Simulation summary

DFT (LDA) predicts that Pu2Pt2Ga (space group P4/mbm) (remark: not the ground state) has a formation energy per atom of -0.73 eV atom⁻¹.
DFT-PBEsol predicts that zinc antimonate (ZnSb2O6) (space group No. 162) has a formation energy per atom of -1.47 eV atom⁻¹.
DFT (LDA) predicts that Ca2O4Re (space group No. 139) (remark: doubtful: it includes the strain energy of another functional's geometry) has a formation energy per atom of -2.63 eV atom⁻¹.
r2SCAN+rVV10 predicts that beta-SnSe (space group Cmcm) has a formation energy per atom of -0.46 eV atom⁻¹. Experiment gives it a formation enthalpy of -94.5 kJ/mol (β, 298 K).
DFT-r2SCAN gives CrOsTa2 (space group No. 123) a formation energy per atom of -0.28 eV atom⁻¹.
PET-OMat-S (machine-learned potential) gives AuGe3Pd12 (space group No. 123) a formation energy per atom of -0.30 eV atom⁻¹.
MACE-MPA-0 (machine-learned potential) predicts that Cu3IrNi3 (space group No. 107) has a formation energy per atom of 0.09 eV atom⁻¹.
SOGGA predicts that Hf2TiTe6 (space group C2/m) (remark: doubtful: it includes the strain energy of another functional's geometry) has a formation energy per atom of -0.72 eV atom⁻¹.
DFT-HSE06 predicts that Fe5Pt4Ni (space group P4/mmm) has a formation energy per atom of -0.47 eV atom⁻¹.
SevenNet-0 (machine-learned potential) gives CKNO (space group No. 57) a formation energy per atom of -1.06 eV atom⁻¹.
WC predicts that barium magnesium tantalate (Ba3MgTa2O9) (space group No. 164) (remark: doubtful: it includes the strain energy of another functional's geometry) has a formation energy per atom of -3.24 eV atom⁻¹.
DFT-HSE06 predicts that AgAlCuSc (space group No. 216) has a formation energy per atom of -0.37 eV atom⁻¹.
r2SCAN+rVV10 predicts that Zr2HfS2Se4 (space group P3m1) has a formation energy per atom of -1.67 eV atom⁻¹.
DFT-HSE06 predicts that BaEu4Y4 (space group No. 139) has a formation energy per atom of 0.19 eV atom⁻¹.
optB88-vdW gives C10H8N2O2S (space group No. 2) (remark: doubtful: it includes the strain energy of another functional's geometry) a formation energy per atom of -0.11 eV atom⁻¹.
r2SCAN+rVV10 predicts that Co2V3 (space group No. 15) has a formation energy per atom of 0.06 eV atom⁻¹.